When Ta2RhH2 (I4/mmm) is calculated with r²SCAN, the rigidity modulus is 92 GPa and the tensile modulus is 243 GPa.

We ran r²SCAN on tetragonal Hf₄PdCu (P4/mmm) and found that its rigidity modulus is 51 GPa and its tensile modulus is 136 GPa.

We ran r²SCAN on tetragonal Ru₅In₂Ga₉ (I4/mmm) and found that its rigidity modulus is 49 GPa and its tensile modulus is 130 GPa.

We ran r²SCAN on monoclinic Mg₃Ta₂O₈ (C2/c) and found that its rigidity modulus is 47 GPa and its tensile modulus is 124 GPa.

When orthorhombic ordered Sn₀.₈₇₅Si₀.₁₂₅O₂ (Immm) is calculated with r²SCAN, the rigidity modulus is 103 GPa and the tensile modulus is 266 GPa.

We ran r²SCAN on CoRu3 (P63/mmc) and found that its rigidity modulus is 155 GPa and its tensile modulus is 395 GPa.

We ran r²SCAN+rVV10 on hexagonal La₁₀Bi₃Te₃ (P6̄2m) and found that its rigidity modulus is 29 GPa and its tensile modulus is 75 GPa.

We ran r²SCAN+rVV10 on monoclinic MoIn₃₁Sn₁₆S₁₆ (P2) and found that its rigidity modulus is 17 GPa and its tensile modulus is 45 GPa.

When V2InC (P63/mmc) is calculated with GGA-PBEsol, the rigidity modulus is 114 GPa and the tensile modulus is 281 GPa.

We ran r²SCAN on orthorhombic Rh₂ZnB (Cmcm) and found that its rigidity modulus is 91 GPa and its tensile modulus is 241 GPa.

When hexagonal Sc₄SnN₃ (P6₃/mmc) is calculated with r²SCAN, the rigidity modulus is 110 GPa and the tensile modulus is 265 GPa.

When tetragonal LiFeAs (P4/nmm) is calculated with r²SCAN, the rigidity modulus is 36 GPa and the tensile modulus is 87 GPa.

We ran r²SCAN+rVV10 on Zr4O (R-3) and found that its rigidity modulus is 61 GPa and its tensile modulus is 159 GPa.

When orthorhombic Ta₄Mo₃Rh (Pmmm) is calculated with r²SCAN, the rigidity modulus is 97 GPa and the tensile modulus is 257 GPa.

When orthorhombic Th₂HgPb₅ (Pbam) is calculated with r²SCAN, the rigidity modulus is 23 GPa and the tensile modulus is 62 GPa.

We ran r²SCAN+U+rVV10 on CuCrO2 (R-3m) and found that its rigidity modulus is 56 GPa and its tensile modulus is 153 GPa.

We ran r²SCAN on monoclinic Nd₅SiTe₅ (C2/m) and found that its rigidity modulus is 30 GPa and its tensile modulus is 75 GPa.

We ran r²SCAN on orthorhombic Ta₃Nb₂B₆ (Cmmm) and found that its rigidity modulus is 224 GPa and its tensile modulus is 536 GPa.

When alpha-GdB₃O₆ is calculated with r²SCAN, the rigidity modulus is 45 GPa and the tensile modulus is 121 GPa.

When orthorhombic BaIn₄Te₇ (Pmn2₁) is calculated with r²SCAN+rVV10, the rigidity modulus is 5 GPa and the tensile modulus is 14 GPa.

We ran r²SCAN on rhombohedral Mg₂Co₃Si (R3̄m) and found that its rigidity modulus is 77 GPa and its tensile modulus is 193 GPa.

We ran r²SCAN on monoclinic Fe₂Al (C2/m) and found that its rigidity modulus is 44 GPa and its tensile modulus is 121 GPa.

We ran r²SCAN+rVV10 on CoZr6Cl15 (Im-3m) and found that its rigidity modulus is 24 GPa and its tensile modulus is 59 GPa.

When Sm2TlTe (R-3m) is calculated with r²SCAN+rVV10, the rigidity modulus is 27 GPa and the tensile modulus is 70 GPa.

When tetragonal LaCu₂Ge₂ (I4/mmm) is calculated with r²SCAN, the rigidity modulus is 57 GPa and the tensile modulus is 145 GPa.

When Pr2MnN3 (Immm) is calculated with r²SCAN+rVV10, the rigidity modulus is 101 GPa and the tensile modulus is 251 GPa.

We ran r²SCAN+D4 on monoclinic Li₂TeO₃ (C2/c) and found that its rigidity modulus is 21 GPa and its tensile modulus is 50 GPa.

We ran r²SCAN on monoclinic Rb₂SiS₃ (C2/m) and found that its rigidity modulus is 8 GPa and its tensile modulus is 21 GPa.

When GdRhIn2 (Cmcm) is calculated with r²SCAN, the rigidity modulus is 31 GPa and the tensile modulus is 84 GPa.

We ran r²SCAN+U on monoclinic Ba₈Co₇O₂₁ (Cc) and found that its rigidity modulus is 43 GPa and its tensile modulus is 111 GPa.

When moganite (SiO₂) (C2/c) is calculated with r²SCAN+rVV10, the rigidity modulus is 33 GPa and the tensile modulus is 75 GPa. In experiments on SiO2 (amorphous), the Young's modulus is 72.4 GPa (fiber). In experiments on SiO2 (amorphous, fused silica), the shear modulus is 31.2 GPa (listed as c44 of the isotropic solid).

We ran r²SCAN on triclinic Gd₂Si₂O₇ (P1̄) and found that its rigidity modulus is 52 GPa and its tensile modulus is 137 GPa.